DFT results

Formula & System & Method & Remark & log10 of the net rate per site in s⁻¹ at 150 °C, for this reaction in the absence of competing ones & log10 of the net rate per site in s⁻¹ at 250 °C, for this reaction in the absence of competing ones & log10 of the net rate per site in s⁻¹ at 350 °C, for this reaction in the absence of competing ones \\
\hline
amorphous SiO2 with 4.1 OH per nm² & reaction O-H* + HfCp(OMe)3 → O-Hf(C5H5)(OMe)2* + MeOH (HfCp(OMe)3 = (cyclopentadienyl)trimethoxohafnium) at a full inhibitor layer of acetic acid (bound by AcOH + OH* → C2H3O2* + H2O; 3.4 per nm²), 1.45 nm² cell, gas at 10 Pa & transition-state theory on HSE06-D3(BJ)//r2SCAN+rVV10 & not checked against measurements; one patch of a glass that a learned potential made; the slab has a lower form; with estimated vibrations & -4.7 & -5.0 & -5.2 \\
amorphous Al2O3 with 7.2 OH per nm² & reaction Mo(CO)6 → Mo(CO)5* + CO at a full inhibitor layer of butylphosphonic acid (bound by BuPO3H2 + OH* → PC4H10O3* + H2O; 5.4 per nm²), less one molecule per cell,, 1.11 nm² cell, gas at 10 Pa & transition-state theory on ωB97M-V//r2SCAN+rVV10 & not checked against measurements; from a constrained structure, not a true saddle; one patch of a glass that a learned potential made; the final products' energy is unknown; the reference layer relaxed to a lower form; the slab has a lower form; with estimated vibrations & -52.0 & -42.1 & -35.4 \\